Within r2SCAN meta-GGA, CsRb3Sr2Ca2As4 [Fmm2] (at 1 GPa) is found to have a lowest optical phonon at the zone centre (negative if imaginary) of 34.13 cm⁻¹, a mean electronic relative permittivity of 5.315 and a long-wavelength refractive index (mean over directions) of 2.305.